First-principles data

compound	case	theory	remark	barrier to migrate 10 Å from its lowest site [eV]
interstitial W in amorphous SiO2	total charge 0, sample mean over the set of cells	PBEsol on r2SCAN geometries	not checked against measurements; a learned potential made the glass; an electronic state is unsure; a lower path may be missing	2.92
added Ir atom in a-Si:H (H content 10 at.%)	total charge 0, sample mean over the set of cells	r2SCAN meta-GGA	not checked against measurements; a learned potential made the glass; a lower path may be missing; a saddle is unconfirmed	2.29
an extra Ir atom in porous organosilicate glass (SiCOH) with two methyl groups to three Si	charge +1, mean over cells	HSE06 on r2SCAN geometries	not checked against measurements; the glass is a bond-switching model; a lower path may be missing; a saddle is unconfirmed	3.73
an extra Ga atom in amorphous Al3O3N	charge +1, mean over cells	r2SCAN+rVV10 on r2SCAN geometries	not checked against measurements; a learned potential made the glass; a lower path may be missing	3.01
interstitial molybdenum impurity in amorphous hydrogenated carbon (a-C:H, 36% H)	total charge 0, sample mean over the set of cells	DD-PBE0 on r2SCAN geometries	not checked against measurements; the glass is a bond-switching model; an electronic state is unsure; may be too low, as a lower state was found	3.98
single extra Ni atom in B- and P-containing silicate glass (BPSG) with 3 B and 2 P per 14 Si	total charge +1, sample mean over the set of cells	HSE06 on r2SCAN geometries	not checked against measurements; the glass is a bond-switching model	1.80
interstitial Rh atom in normal-density a-SiO2 generated by bond switching	total charge 0, sample mean over the set of cells	r2SCAN meta-GGA	not checked against measurements; the glass is a bond-switching model	1.22
interstitial Sn in amorphous InGaZnO4	total charge +4, sample mean over the set of cells	r2SCAN meta-GGA	not checked against measurements; a learned potential made the glass; a lower path may be missing	3.24
interstitial Ni in amorphous Si2N2O	total charge 0, sample mean over the set of cells	DD-PBE0 on r2SCAN geometries	not checked against measurements; a learned potential made the glass; an electronic state is unsure	2.31
interstitial Rh in amorphous GeO2	total charge +1, sample mean over the set of cells	r2SCAN+rVV10 on r2SCAN geometries	not checked against measurements; a learned potential made the glass	1.44
interstitial Sn in amorphous Zr2Al2O7	total charge +2, sample mean over the set of cells	HSE06 on r2SCAN geometries	not checked against measurements; a learned potential made the glass; a lower path may be missing	4.17
one additional Co atom in an amorphous SiOₓ network with x = 1.75	total charge 0, sample mean over the set of cells	DD-PBE0 on r2SCAN geometries	not checked against measurements; the glass is a bond-switching model	1.24